Computed values

Formula & Case & experimental value & Theory & Remark & Result \\
\hline
Mo (110)/monolayer GaSe contact & - & - & r2SCAN+rVV10 with HSE06 band edges & this method failed a lab check: a barrier's change between two contacts, against spectra & n-type Schottky barrier 0.974 eV; p-type Schottky barrier 2.014 eV \\
Ti/Si (001) interface & - & Ti on Si: Schottky barrier for electrons 0.5 eV (300 K, n-type, approximate), Schottky barrier for holes 0.61 eV ((111) face, p-type) & r2SCAN with HSE06 band edges & - & n-type Schottky barrier 0.32 eV; p-type Schottky barrier 0.79 eV \\
Fd-3m LuRh2(110) on Pnnm FeAs2(010) & - & - & r2SCAN+rVV10 with HSE06 band edges & this method failed a lab check: a barrier's change between two metals on one substrate & n-type Schottky barrier 0.40 eV; p-type Schottky barrier 0.92 eV \\
Hf$_{2}$Ni/ZnSe (001) interface & - & - & r2SCAN with HSE06 band edges & this method failed its lab check & n-type Schottky barrier 0.97 eV; p-type Schottky barrier 1.32 eV \\
HfSi/CdSe (000$\bar{1}$) interface & - & - & r2SCAN with HSE06 band edges & this method failed a lab check: a barrier's change between two contacts on one III–V crystal; this method failed a lab check: a barrier's change between two nitrides or other such compounds on Si or Ge & n-type Schottky barrier 0.77 eV; p-type Schottky barrier 0.64 eV \\
Cu (100)/monolayer ZrS$_{2}$ contact & - & - & r2SCAN+rVV10 with HSE06 band edges & this method failed a lab check: a barrier's change between two contacts, against spectra & n-type Schottky barrier 0.355 eV; p-type Schottky barrier 1.631 eV \\
TiAl$_{3}$/diamond (110) interface & - & - & r2SCAN with HSE06 band edges & this method failed its lab check & n-type Schottky barrier 4.31 eV; p-type Schottky barrier 0.98 eV \\
MgSe$_{2}$ (100) contacted by VN (100) & - & - & r2SCAN+rVV10 with HSE06 band edges & this method failed a lab check: a barrier's change between two metals on one substrate & n-type Schottky barrier 0.76 eV; p-type Schottky barrier 1.90 eV \\
Sr$_{4}$As$_{2}$O (001) contacted by TaSb$_{2}$ (10$\bar{1}$) & - & - & r2SCAN+rVV10 with HSE06 band edges & this method failed a lab check: a barrier's change between two metals on one substrate & n-type Schottky barrier 1.07 eV; p-type Schottky barrier 0.68 eV \\
Nb$_{2}$O$_{5}$ (100) contacted by MoN (11$\bar{2}$0) & - & - & r2SCAN+rVV10 with HSE06 band edges & this method failed a lab check: a barrier's change between two metals on one substrate & n-type Schottky barrier 0.56 eV; p-type Schottky barrier 3.55 eV \\
Cu (001) on top of HfSiO$_{4}$ (101) (zircon structure) & - & - & r2SCAN+rVV10 with HSE06 band edges & - & n-type Schottky barrier 3.51 eV \\
Pb/CdTe (001) interface & - & Pb on CdTe: Schottky barrier for electrons 0.68 eV (300 K, n-type, highest reported value) & r2SCAN with HSE06 band edges & this method failed a lab check: a barrier's change between two contacts on one III–V crystal; this method failed a lab check: a barrier's change between two nitrides or other such compounds on Si or Ge & n-type Schottky barrier 0.28 eV; p-type Schottky barrier 0.96 eV \\
WC/AlGaAs$_{2}$ (001) interface & - & - & r2SCAN with HSE06 band edges & this method failed a lab check: a barrier's change between two contacts on one III–V crystal; this method failed a lab check: a barrier's change between two nitrides or other such compounds on Si or Ge & n-type Schottky barrier 0.89 eV; p-type Schottky barrier 0.85 eV \\
Ge_Si at the B-type CoSi$_{2}$/Si(111) interface & 1.95×10¹⁴ per cm² & - & DFT-r2SCAN & an idealized interface; this method failed its lab check & electron SBH 0.51 eV; φ$_{B}$,p 0.27 eV \\
PdSi on Si(001), with segregated Ga & - & - & r2SCAN with HSE06 band edges & this method failed its lab check & n-type Schottky barrier 0.65 eV; p-type Schottky barrier 0.47 eV \\
YSe/α-Ga$_{2}$O$_{3}$ (0001) interface & - & - & r2SCAN with HSE06 band edges & this method failed its lab check & n-type Schottky barrier 1.91 eV; p-type Schottky barrier 2.71 eV \\
Ag (111) on top of MoO$_{3}$ (100) (molybdite structure) & - & - & r2SCAN+rVV10 with HSE06 band edges & - & n-type Schottky barrier 0.40 eV \\
Co (0001) on top of LaScO$_{3}$ (001) (orthorhombic perovskite structure) & - & - & r2SCAN+rVV10 with HSE06 band edges & - & n-type Schottky barrier 2.40 eV \\
Lu$_{2}$SiO$_{5}$ (11$\bar{1}$) contacted by LaMg$_{3}$ (111) & - & - & r2SCAN+rVV10 with HSE06 band edges & this method failed a lab check: a barrier's change between two metals on one substrate & n-type Schottky barrier 1.16 eV; p-type Schottky barrier 5.36 eV \\
a-Nb$_{0.8}$Zr$_{0.2}$O$_{2.4}$/monolayer WSe$_{2}$ stack & - & - & r2SCAN with hybrid band edges & a learned potential made the glass; this method failed its lab check & electron tunneling barrier -0.336 eV; hole tunneling barrier 3.692 eV \\
cubic CdS (110) contacted by CoGa$_{3}$ (001) & - & - & r2SCAN+rVV10 with HSE06 band edges & this method failed a lab check: a barrier's change between two metals on one substrate & n-type Schottky barrier -0.05 eV; p-type Schottky barrier 2.16 eV \\
a-Si$_{0.8}$Ga$_{0.2}$O$_{1.9}$/GaN stack & - & - & r2SCAN with hybrid band edges & a learned potential made the glass; this method failed a lab check: barrier for electrons & electron tunneling barrier 2.842 eV \\
P-6m2 WC(11-20) on P63/mmc MnTe(10-12) & - & - & r2SCAN+rVV10 with HSE06 band edges & this method failed a lab check: a barrier's change between two metals on one substrate & n-type Schottky barrier 0.94 eV; p-type Schottky barrier 0.12 eV \\
TiRh$_{3}$/3C-SiC (110) interface & - & - & r2SCAN with HSE06 band edges & this method failed its lab check & n-type Schottky barrier 0.76 eV; p-type Schottky barrier 1.46 eV \\
a-Si$_{0.6}$Ti$_{0.4}$O$_{2}$/GaN stack & - & - & r2SCAN with hybrid band edges & a learned potential made the glass; this method failed a lab check: barrier for electrons & electron tunneling barrier 2.056 eV \\
ZrSiO$_{4}$ (100) contacted by Ti$_{2}$AlN (10$\bar{1}$0) & - & - & r2SCAN+rVV10 with HSE06 band edges & this method failed a lab check: a barrier's change between two metals on one substrate & n-type Schottky barrier 0.83 eV; p-type Schottky barrier 5.66 eV \\
Zr-for-Ti substitution at the C49-TiSi$_{2}$(010)//Si(001) interface & 1.69×10¹⁴ per cm² & - & DFT-r2SCAN & an idealized interface; this method failed its lab check & electron SBH 0.41 eV; φ$_{B}$,p 0.37 eV \\
NbRh$_{3}$/Si (001) interface & - & - & r2SCAN with HSE06 band edges & this method failed its lab check & n-type Schottky barrier 0.64 eV; p-type Schottky barrier 0.47 eV \\
monolayer HfSe2 on Ta(100) & - & - & r2SCAN+rVV10 with HSE06 band edges & this method failed a lab check: a barrier's change between two contacts, against spectra & n-type Schottky barrier 0.461 eV; p-type Schottky barrier 0.675 eV \\
Nb5Si3 on Si(001), with segregated Ga & - & - & r2SCAN with HSE06 band edges & this method failed its lab check & n-type Schottky barrier 0.42 eV; p-type Schottky barrier 0.70 eV \\
P-31m Ta2N(10-10) on P42/nmc HfO2(001) & - & - & r2SCAN+rVV10 with HSE06 band edges & this method failed a lab check: a barrier's change between two metals on one substrate & n-type Schottky barrier 2.03 eV; p-type Schottky barrier 4.28 eV \\
Hf$_{3}$Si$_{2}$/Si (111) interface, with segregated Ga & - & - & r2SCAN with HSE06 band edges & this method failed its lab check & n-type Schottky barrier 0.49 eV; p-type Schottky barrier 0.63 eV \\